- Si3C [P-3m1]: GFN1-xTB (tight binding) average DOS within approximately ±0.4 eV of the Fermi level 0.193 states/eV per atom
- D022 niobium trialuminide [I4/mmm], Pd_{Al} (site 1 of 2), 1 in 27: HISS average DOS within approximately ±0.4 eV of the Fermi level 0.256 states/eV per atom
- MgZrSb2 [P-3m1], Cu substituting for Mg, 1 in 9: DFT (PBEsol) average DOS within approximately ±0.4 eV of the Fermi level 0.362 states/eV per atom
- GaAl2B2P3N2 [Imm2]: DFT (r2SCAN) average DOS within approximately ±0.4 eV of the Fermi level 0.075 states/eV per atom
- Y3NiAl3Ge2 [P31m], Ga substituting for Ge, 1 in 6: HISS+SOC average DOS within approximately ±0.4 eV of the Fermi level 0.346 states/eV per atom
- AuNi5Te8 (gold nickel telluride) [I-4m2], Vac_{Te} (q = 0) (next to 1 Au and 3 Ni), 28-atom cell: DFT (PBEsol) average DOS within approximately ±0.4 eV of the Fermi level 0.594 states/eV per atom
- Sr-Au-Zn-Sn compound Sr2AuZn4Sn3 [C222], Cd_{Zn} (site 2 of 3), 1 in 12: HISS average DOS within approximately ±0.4 eV of the Fermi level 0.256 states/eV per atom
- NaCrF6 (sodium chromium fluoride) [Fm-3m]: BLYP (remark: doubtful: the average over energy may be far from the value at the Fermi level itself, and can even change the other way) average DOS within approximately ±0.4 eV of the Fermi level 0.522 states/eV per atom
- nickel disilicide [Fm-3m], Mo_{Ni}, 1 in 16: r2SCAN+rVV10 (remark: doubtful) average DOS within approximately ±0.4 eV of the Fermi level 0.266 states/eV per atom
- Mg-Sc-Au compound MgScAu [P-62m], Zn_{Au} (next to 3 Mg and 6 Sc), 1 in 9: DFT (PBEsol) average DOS within approximately ±0.4 eV of the Fermi level 0.806 states/eV per atom
- SnGe2 (tin germanide) [I41/amd], In_{Sn}, 1 in 10: r2SCAN+rVV10 average DOS within approximately ±0.4 eV of the Fermi level 0.150 states/eV per atom
- PdPt2NiGe2 [P3m1], Au substituting for Pt (next to 4 Ge, 3 Pd and 3 Pt), 1 in 12: HISS average DOS within approximately ±0.4 eV of the Fermi level 0.223 states/eV per atom